Calculated properties

With M05, we obtain for Mg2PbS3 (P-3m1) (+1% biaxial strain in the (0001) plane) a calculated lowest direct bandgap of 3.256 eV.
With DD-r2SCANH, we obtain for LuBa2AsO6 (Fm-3m) a calculated lowest direct bandgap of 5.835 eV.